Computed values

Cr2ScBi3O12 in C2/c, #15 / r²SCAN / electron effective mass m* 2.60 m0